A neutral vacancy on the Te sublattice (site 3 of 4) in a sheet of rhenium ditelluride (ReTe2) (36-atom cell) was studied in GGA-PBEsol, where its calculated largest gap near E_F equals 0.672 eV and its calculated HOMO-LUMO gap equals 0.672 eV.
Within r²SCAN, a neutral vacancy on the Ta sublattice (site 2 of 2) in hafnium tantalum carbide HfTa3C4 in Cmmm, #65 (32-atom cell) is found to have a density of states within about 0.4 eV of the Fermi energy of 0.228 states/eV per atom.
A sheet of 1T-SnSSe (5 layers) was studied in r²SCAN+D3(BJ), where its hole eff. mass (directional harmonic avg.) equals 0.429 m₀.
Ga2Al2BAs5 in R3m, #160 was studied in WC (remark: doubtful: the gap is so narrow that the bands may be inverted), where its hole eff. mass (directional harmonic avg.) equals 0.106 m₀.
Within HSE06, a neutral vacancy on the F sublattice (site 3 of 3) in silver mercury fluoride AgHgF6 in P-1, #2 (32-atom cell) is found to have a density of states within about 0.4 eV of the Fermi energy of 0.136 states/eV per atom.
ordered Mg0.5Hg0.5Te(110) in I-42d, #122 (9.1 Å film) was studied in GGA-PBEsol, where its ionization energy equals 5.40 eV.
Within r²SCAN, a P-on-N substitution (site 2 of 3) in hafnium zirconium nitride Hf3Zr4N7 in R3, #146 (1 in 14) is found to have a lattice parameter a of 8.637 angstrom, a length of lattice vector c of 8.003 angstrom, an average distance from the dopant site to its 6 nearest neighbors of 2.448 angstrom and a ΔV/V (per-atom volumes) of 3.732 %.
A (100)-oriented surface of barium scandium oxide Ba2ScO4 in I4/mmm, #139 (8.3 Å film) was studied in r²SCAN, where its average distance from each atom to its closest neighbor equals 2.242 angstrom, its slab thickness d between the centres of the outermost atoms equals 6.572 angstrom and its minimum nearest-neighbour distance equals 2.004 angstrom.
Within GGA-PBEsol, a neutral Sb-on-Pd antisite (site 2 of 5) in Pd14InSb in P4/mmm (32-atom cell) is found to have a density of states within about 0.4 eV of the Fermi energy of 0.907 states/eV per atom.
Ta4ReWMn2 in Pmm2 was studied in MACE-MPA-0 (machine-learned potential), where its isotropic aggregate V_S equals 2.823 km s⁻¹ and its elastic Debye temperature θ_D equals 375.6 K.
A neutral vacancy on the Nb sublattice in D022 niobium trialuminide (36-atom cell, Nb-rich) was studied in MACE-MPA-0 (machine-learned potential), where its E_form equals 2.71 eV.
A Re-on-Ta substitution (3-fold site) in hexagonal perovskite Ba5Ta4O15 (1 in 4) was studied in r²SCAN (remark: doubtful: differences from other cells or methods may come from unequal k-meshes, smearings or other settings), where its highest spin magnetic moment among all atomic sites equals 0.883 μ_B.
The (11-20) surface of CsKCd2P2 in P-3m1 (8.8 Å film) was studied in TPSS (remark: doubtful: it includes the strain energy of another functional's geometry), where its surface energy γ equals 0.35 J/m2.
Within PET-MAD-S 1.6 (machine-learned potential), a neutral Mo antisite on the Ta site in tantalum niobium molybdenum phosphide TaNbMoP3 in Cm, #8 (36-atom cell, from the pure elements) is found to have an E_form of 0.68 eV.
Within BEEF-vdW, a Bi-on-Te substitution (next to 3 Ca, 1 Pb and 2 Sr) in strontium calcium lead telluride SrCa2PbTe4 in P2/m, #10 (1 in 16) is found to have a net magnetic moment of the simulation cell (spin only) of 0.999 μ_B and a highest spin magnetic moment among all atomic sites of 0.278 μ_B.
Within GGA-PBEsol, ordered YSc1.5In1.5N4 in P-4m2, #115 is found to have a calculated largest gap near E_F of 0.291 eV and a calculated HOMO-LUMO gap of 0.291 eV.
Within EAM (force field), Pt3Cu4 intermetallic in C2/m, #12 is found to have a volume of 12.5 A^3/atom.
Within r²SCAN, a Zr-on-Ta substitution (3-fold site) in tantalum niobium molybdenum carbide Ta2NbMoC3 in R3m, #160 (1 in 8) is found to have a lattice parameter a of 3.111 angstrom, a length of lattice vector c of 30.57 angstrom, an average distance from the dopant site to its 3 nearest neighbors of 2.237 angstrom and a ΔV/V (per-atom volumes) of 1.099 %.
Within r²SCAN, a B-on-C substitution in MgSc2CSb in P2/m, #10 (1 in 6) is found to have a density of states within about 0.4 eV of the Fermi energy of 0.377 states/eV per atom.
A (001)-oriented surface of yttrium bismuth sulfide Y5Bi4S in I4/m, #87 (6.1 Å film) was studied in MVS, where its electron work function equals 3.53 eV.
Cd3SeTe2 in C222, #21 was studied in B3LYP, where its calculated largest gap near E_F equals 1.450 eV and its calculated HOMO-LUMO gap equals 1.450 eV.
Within HSE06, a (001)-oriented surface of thallium manganese chloride (TlMnCl3) in Pnma, #62 (7.2 Å film) is found to have a surface energy γ of 0.10 J/m2.
HfTi2Te6 in P-31m was studied in r²SCAN+SOC (remark: doubtful: it includes the strain energy of another functional's geometry), where its ΔH_f equals -0.87 eV/atom.
Within AM05, HfZrSe2H4 in Pm is found to have a ΔH_mix relative to HfSeH2 (R3m) and ZrSeH2 (R3m) of -0.402 meV per atom.
Within GGA-PBEsol, CdPbAsP in Cc is found to have a calculated bandgap of 0.00 eV.
The (010) surface of Li2CaBr4 in C2/m (8.5 Å film) was studied in r²SCAN, where its surface energy γ equals 0.29 J/m2.
the indium niobium vanadium oxide In2NbVO8 in Amm2, #38 was studied in HSE06, where its lattice parameter a equals 6.680 angstrom, its cell length b equals 5.872 angstrom, its length of lattice vector c equals 8.723 angstrom, its ρ equals 4.867 g/cm3, its average distance from each atom to its closest neighbor equals 1.819 angstrom and its mean V–neighbor distance (4 nearest neighbors) equals 1.716 angstrom.
A Zr-on-Hf substitution in hafnium ruthenium iron carbide HfRu2FeC in P2/m, #10 (1 in 6) was studied in HSE06, where its density of states within about 0.4 eV of the Fermi energy equals 0.238 states/eV per atom.
A neutral vacancy on the Ag sublattice in Ca3Ag2Zn intermetallic in Cmmm, #65 (24-atom cell, from the pure elements) was studied in r²SCAN+D4, where its E_form equals 0.72 eV.
Within GGA-PBEsol, a Pd-on-Ni substitution in Rh3NiZn4 intermetallic in P4/mmm, #123 (1 in 4) (remark: doubtful) is found to have a density of states within about 0.4 eV of the Fermi energy of 0.618 states/eV per atom.
A (001)-oriented surface of silver sulfide AgS2 in Pa-3, #205 (12.2 Å film) was studied in GGA-PBEsol, where its surface energy γ equals 0.30 J/m2.
Within GGA-PBEsol, FePtCu intermetallic in Imm2, #44 is found to have a ΔH_f of -0.12 eV/atom.